Calculated properties

α-cristobalite SiO2(101) with 4.9 single silanols per nm², band of the symmetric N-C stretch of CH3 bonded to N (3 modes per cell) at the reacting site after the step Zn-O-H* + Hf(NMe2)4 → Zn-O-Hf(NMe2)3* + HNMe2 (earlier: ZnMe2 binds at O-H and loses Me as CH4, then H2O replaces the grafted group's Me with OH, releasing CH4), 1.6 nm² cell
functional: r²SCAN+rVV10
remark: the product may have lower forms
bond length averaged over the stretching bonds: 1.457 Å
axial component of the bond's Cartesian interatomic force constant: 19.9 eV/Å²
assigned motion's contribution to the vibrational band: 74 %